Within HSE06 hybrid DFT, a complex of a H interstitial defect and a N interstitial defect (H_{i}–N_{i}) in 4H-SiC (4H polytype, charge +1, spin 1/2, about Cs symmetry, nucleus: Si with 1 N at 1.75 Å and 3 C at 1.84 to 1.88 Å, 1.75 Å from the atom with the most spin) (remark: the isotropic part lacks core polarization) is found to have a principal ²⁹Si hyperfine value (smallest in size) of 17.2 MHz, a principal ²⁹Si hyperfine value (middle in size) of 17.3 MHz and a principal ²⁹Si hyperfine value (largest in size) of 18.2 MHz.
Within PBE0-D3(BJ)/SMD//B3LYP-D4, the reaction of Si(NH2)3–NHSi(CH3)3 (model compound for SiCN) with HF and the H3O⁺ ion that cleaves the Si–N linkage in water (3 more waters included explicitly, 1 mol dm⁻³ etchant with its components already associated, proceeds associatively) (remark: this method missed its lab check) is found to have a Gibbs energy of the product complex relative to the separated reactants (25 °C) of -188.1 kJ/mol.
Li2AgSn (F-43m) was studied in TASK (remark: not checked against measurements), where its ballistic conductance per area (across the (001) plane) equals 0.613 ×10¹⁵ S/m², its ballistic conductance per area (across the (110) plane) equals 0.610 ×10¹⁵ S/m², its ballistic conductance per area (across the (111) plane) equals 0.625 ×10¹⁵ S/m² and its ballistic conductance per area (mean over all planes) equals 0.616 ×10¹⁵ S/m².
Within PBEsol ΔSCF on r2SCAN+rVV10 geometries, a C atom (in C2H6Al; bonded to 3 H and Al; one of 2 alike) of reacted AlMe3 (split into C2H6Al (on Ge) and CH3 (on Ge)) on clean Ge(100)-p(2×2) surface with asymmetric dimers (surface coverage 0.78 nm⁻²) (remark: its lab check passed, but had no case like this; other products may be lower) is found to have a core-level C 1s binding energy (from the vacuum level of the adsorbate-free surface, calibrated to one measured line) of 288.45 eV.
Within HSE06 hybrid DFT, interstitial C in α-Al2O3 (R-3c) (charge +3, spin 1/2, about C1 symmetry, nucleus: O with 1 C at 1.38 Å and 3 Al at 1.98 to 2.17 Å, 1.38 Å from the atom with the most spin) (remark: a lower, rearranged state exists) is found to have an isotropic ¹⁷O hyperfine coupling a of -21.1 MHz, an axial ¹⁷O hyperfine coupling b (A∥ = a + 2b) of -12.4 MHz, a quadrupole coupling eQVzz/h of ¹⁷O of -7.86 MHz, a field-gradient asymmetry η of 0.21, a net spin on the atom (in its Voronoi cell) of 0.061 electrons and a net s spin on the atom (in its PAW sphere) of 0.002 electrons.
Within DFT (PBEsol), PbHfO3 (perovskite) (T = 0 K, single domain, constant-strain conditions, stress-free R3c geometry, pseudo-cubic c ≥ b ≥ a) (remark: not checked against measurements; the cell is polar, so this may be a frozen ferroelectric's response) is found to have a static permittivity along a of 74.7, a static permittivity along b of 74.7 and a static permittivity along c of 75.5.
Within r2SCAN meta-GGA, a carbon dangling bond (C on a top-layer Si site, with three C neighbors) near the interface between SiO2 and the polar faces of 4H-SiC (model 4) (0.9 Å into the 4H-SiC from interface 1, the Si face, (0001), of 4H-SiC against SiO2, total charge 0, reaction: C-H + H′2 → C-H′ + HH′) (remark: one path at one site in one model; the same calculation in HSE06 missed its lab check) is found to have an energy of the initial state relative to the neutral passivated site alone and H2 in the gas of 0.14 eV, an energy of the transition state relative to the neutral passivated site alone and H2 in the gas of 4.34 eV and an energy of the final state relative to the neutral passivated site alone and H2 in the gas of 0.14 eV.
the gas-phase dissociative electron attachment e⁻ + ZrMe2 → ZrMe⁻ + CH3 was studied in ωB97M-V//ωB97X-D3(BJ) (remark: not checked against measurements; a ground state's spin is unsure), where its thermochemical threshold energy at 0 K equals 2.30 eV.
Within RPBE//rev-vdW-DF2, cyclo[C(C)CHCHC(CC)CHCH]_ads → cyclo[C(C)CCHC(CC)CHCH]_ads + H_ads at the ruthenium (0001) surface is found to have an activation barrier from the adsorbed reactant of 1.10 eV.
Ge on Si's site next to Si on N's site in β-Si3N4 (P63/m) (charge +3, Cs symmetry) was studied in PBEsol at r2SCAN's lattice, where its bond length Si-N (the shortest at the defect) equals 1.671 Å.
Within r2SCAN (VASP), Ga-site Ca at the (111) ISF in cubic GaAs (gallium arsenide) (No. 216) (in the q = -1 charge state) (remark: not checked against measurements; uncertain by about 0.005 eV from the potential step across the fault) is found to have a segregation energy (on the site nearest the fault plane, negative if bound, from the side of the polar fault on which the guest's energy is lower) of -0.183 eV.
Within HSE06 on r2SCAN geometries, an O atom (bonded to 2 In and 1 Zn; 3.89 Å from the defect) at interstitial H (charge +1; as a hydroxyl; nearest metals Zn at 2.7 Å, Zn at 2.7 Å, Zn at 2.7 Å, Zn at 3.5 Å and In at 3.8 Å) in a-InGaZnO4 at a low density of 5.24 g/cm³ (remark: such values missed their lab check; a learned potential made the glass) is found to have a quadrupole coupling C_Q of ¹⁷O of 5.25 MHz.
A Cl atom (bonded to B, and to Ti of the surface; one of 3 alike) of intact adsorbed BCl3 on clean TiN(100) surface (surface coverage 0.86 nm⁻²) was studied in r2SCAN ΔSCF on r2SCAN+rVV10 geometries (remark: not checked against measurements), where its core-level Cl 2p3/2 binding-energy shift (relative to Cl bonded to B in gaseous BCl3, after adding the adsorbate-free surface's work function) equals -4.00 eV, its initial-state part of the Cl 2p3/2 shift (relative to Cl bonded to B in gaseous BCl3, after adding the adsorbate-free surface's work function) equals -1.53 eV and its final-state (screening) part of the Cl 2p3/2 shift (relative to Cl bonded to B in gaseous BCl3, after adding the adsorbate-free surface's work function) equals -2.47 eV.
wurtzite AlN with B on 16.7% of the cation sites ((0001) film at +2% biaxial strain, one quasi-random Al40B8N48 cell, single domain) was studied in r2SCAN+rVV10 (remark: this method missed its lab check), where its piezoelectric constant d33,f of a clamped film (along its normal) equals 5.15 pm/V.
Within HSE06 ΔSCF on r2SCAN geometries, an O atom (neighbours Ga at 1.83 Å (which has 4 O), Ga at 1.86 Å (5 O), Zn at 2.11 Å (5 O); 3.39 Å from the defect) at an O vacancy (charge 0; the missing O was bonded to 2 In and 2 Zn; nearest metals In at 2.0 Å, In at 2.2 Å, Zn at 2.6 Å, Zn at 3.1 Å and In at 3.7 Å) in amorphous In-Ga-Zn oxide (In:Ga:Zn = 2:1:2) (remark: not checked against measurements; a learned potential made the glass; it may ionize in a larger cell) is found to have a core-level O 1s binding-energy shift (relative to its element's mean in the defect-free film) of -0.16 eV.
Within r2SCAN+rVV10//rev-vdW-DF2, NiCp adsorbed on Ni-terminated δ-Ni2Si(100) (axes b < a < c) (remark: the same calculation in rev-vdW-DF2 missed its lab check) is found to have a formation energy (against Ni(s), CH4(g) and H2(g)) of 4.84 eV.
Within collision-limit rate theory on CCSD(T)//ωB97X-D3(BJ), the gas-phase ligand exchange Ga(C2H5)3 + Al(CH3)3 → Ga(C2H5)2(CH3) + Al(C2H5)(CH3)2 (remark: not checked against measurements; no saddle was found, and the real rate may be far lower) is found to have a log10 of an upper bound on the rate constant in cm³ molecule⁻¹ s⁻¹ (100 °C, high-pressure limit) of -9.6, a log10 of an upper bound on the rate constant in cm³ molecule⁻¹ s⁻¹ (200 °C, high-pressure limit) of -9.5, a log10 of an upper bound on the rate constant in cm³ molecule⁻¹ s⁻¹ (300 °C, high-pressure limit) of -9.4 and a log10 of an upper bound on the rate constant in cm³ molecule⁻¹ s⁻¹ (400 °C, high-pressure limit) of -9.4.
Within ωB97X-D3(BJ), gaseous YCl2Br⁺ (doublet, cation of: bromodichloroyttrium) is found to have a zero-point energy of 0.079 eV.
The nearest metal to an H on metal at interstitial H (charge -1) in amorphous phase of In-Ga-Zn-O with 3:1:1 cation stoichiometry was studied in r2SCAN ΔSCF (remark: not checked against measurements; a learned potential made the glass; most sites include a lasting rearrangement of the glass; most sites probably have a lower form), where its scatter (1σ) of the core-level In 3d binding-energy shift (over 10 sites where that is In) equals 0.19 eV.
Within r2SCAN+rVV10 on rescaled r2SCAN geometries, hexagonal MoC (molybdenum carbide) (No. 187) is found to have a formation energy of -0.21 eV per atom. Experiment gives it a formation enthalpy of -8.4 kJ/mol (simple hexagonal, 298 K).
Within LAK, NaTl-type LiIn (DFT-r2SCAN optimised crystal structure) (remark: the lattice has imaginary phonons at 295 K in one or more functionals) is found to have a product ρλ of resistivity and mean free path (constant mean free path) of 43.5 ×10⁻¹⁶ Ω m².
Within harmonic transition-state theory on optB88-vdW//rev-vdW-DF2, the reaction NH3* → NH2* + H* on Pt(111) (remark: the same calculation in rev-vdW-DF2 missed its lab check on barriers) is found to have a log10 of the forward rate constant in s⁻¹ (200 °C) of -0.3, a log10 of the forward rate constant in s⁻¹ (300 °C) of 1.9, a log10 of the forward rate constant in s⁻¹ (400 °C) of 3.5, a log10 of the backward rate constant in s⁻¹ (300 °C, per site at unit coverages) of 7.5 and a log10 of the reaction probability per collision from the gas (300 °C) of -4.0.
the gas-phase reaction Ni(CO)3(CNMe) → Ni(CO)3 + CNMe (CNMe: methyl isocyanide) was studied in a collision-limit estimate on ωB97M-V//PBE0-D3(BJ) (remark: not checked against measurements; unsure, as CCSD(T) disagrees), where its log10 of an upper bound on the high-pressure rate constant in s⁻¹ (200 °C) equals 5.4, its log10 of an upper bound on the high-pressure rate constant in s⁻¹ (300 °C) equals 7.5 and its log10 of an upper bound on the high-pressure rate constant in s⁻¹ (400 °C) equals 8.9.
a slab model of the orthorhombic Pca21 Hf0.5Zr0.5O2 (111) surface (free-standing, 6 cation layers) (polar axis along c, alternating Hf and Zr planes, clean surfaces) was studied in LDA on r2SCAN+rVV10 geometries (remark: not checked against measurements), where its energy of the crystal that it was cut from relative to the bulk monoclinic (P21/c) phase equals 43.3 meV per cation and its vacuum level at the polarization's positive face minus that at its negative face equals -2.11 eV.
The (2 1 -1) facet of MoSi2 (molybdenum silicide) (C11b structure, unreconstructed, vicinal to (110), second lowest-energy edge termination in PBEsol at midway chemical potentials, whose least coordinated atom is Si with 5 neighbours, with 1 more Si atom per period than the crystal and its terraces would have) was studied in r2SCAN+rVV10 on rescaled PBEsol geometries (remark: not checked against measurements), where its surface energy (chemical potentials midway between the pure elements' limits) equals 2.93 J/m².
Within r2SCAN meta-GGA, a Zn atom (bonded to 4 O; to 5 O without the defect; 3.75 Å from the defect) at an O vacancy holding one H (charge -1; as H on metal; the missing O was bonded to 1 In and 3 Zn; nearest metals In at 1.9 Å, Zn at 1.9 Å, Zn at 2.3 Å, Zn at 2.4 Å and Zn at 3.6 Å) in amorphous ternary oxide containing indium and zinc in a mole ratio of 1 to 2 (remark: not checked against measurements; a learned potential made the glass; it may ionize in a larger cell; metals trap two of the electrons, and in HSE06 such forms are almost never as stable as charge +1; without the cell's charged background, about 0.2 eV higher per unit of positive charge; with the core hole its sign may differ) is found to have an initial-state Zn 1s binding-energy shift (relative to its element's mean in the defect-free film) of 0.09 eV and an initial-state Zn 1s binding-energy shift (relative to the same atom without the defect) of -0.04 eV.
(Sr, Ge)-codoped w-GaN with Sr on 16.7% and Ge on 16.7% of cation sites (zero stress, one Ga32Sr8Ge8N48 special quasirandom structure (SQS)) was studied in DFT-LDA (remark: not checked against measurements; linear only in small fields; linear only in small strains; functionals disagree widely), where its electromechanical coupling kt² equals 0.4 %.
Within HSE06 hybrid DFT, LaPt2B2C (I4/mmm) (r2SCAN structure) is found to have a product ρλ of resistivity and mean free path (constant mean free path, along a) of 14.4 ×10⁻¹⁶ Ω m², a product ρλ of resistivity and mean free path (constant mean free path, along c) of 10.9 ×10⁻¹⁶ Ω m² and a product ρλ of resistivity and mean free path (constant mean free path, from the conductivity's mean over directions) of 13.0 ×10⁻¹⁶ Ω m².
Ge-doped wurtzite GaN with Ge on 12.5% of cation sites and charge-compensating vacancies on 4.17% of cation sites (σ = 0, monodomain, single SQS configuration, Ga40Ge6N48) was studied in HSE06 hybrid DFT (remark: not checked against measurements), where its piezoelectric constant e33 equals 0.79 C/m², its piezoelectric constant e31 equals -0.37 C/m², its piezoelectric constant e15 equals -0.29 C/m² and its piezoelectric constant e31,f of a clamped film equals -0.56 C/m².
Within PBEsol + Boltzmann transport, Os2Al3-type Ru2Al3(110) with one adsorbed N atom per cell (155 Å² surface cell) (remark: the same calculation in r2SCAN missed its lab check on pure metals) is found to have a diffuseness 1 - p of electron scattering (share of drift momentum lost, 0 if specular) of 0.528, an added resistivity times thickness per surface of a thick film (averaged over current directions) of 26.13 μΩ cm nm, an added resistivity times thickness per surface of a thick film (current along [1-10]) of 22.58 μΩ cm nm, an added resistivity times thickness per surface of a thick film (current along [001]) of 29.72 μΩ cm nm, a diffuse-scattering cross-section per defect of 21.1 Å² and a rise in resistivity times thickness over the clean surface's, scaled to one defect per nm² of 10.44 μΩ cm nm.
The reaction NH3(g) + CH3* → NH2* + CH4(g) (exchange with a surface group; the molecule's H atom bonds to the surface group's C atom, and the rest of the molecule stays on the surface) at a surface Ga atom on otherwise clean Al0.25Ga0.75N(10-10) surface (co-adsorbed H on an adjacent N, slab supercell with 1.29 nm² surface area per side) was studied in ωB97M-V//r2SCAN+rVV10 (remark: not checked against measurements; one random arrangement of the alloy), where its adsorption energy before reaction (negative if bound) equals -1.67 eV, its reaction energy (from the separated reactants to the separated products) equals -0.43 eV, its reaction energy (from the separated reactants to the adsorbed products, before desorption) equals -0.74 eV and its desorption energy of the gaseous product equals 0.31 eV.
Within DD-PBE0, N occupying the oxygen site in amorphous 2:3:1 In-Ga-Zn oxide (O site with d(O–Ga) = 1.83 Å and d(O–In) = 2.01, 2.33 Å in the defect-free cell, εF at CBM, μ = ½E(N2) and ½E(O2)) (remark: a learned potential made the glass; not checked against measurements, and a related check on crystals missed; a single hole may be bound too weakly; one site in one model) is found to have a formation energy (charge 0) of 4.50 eV.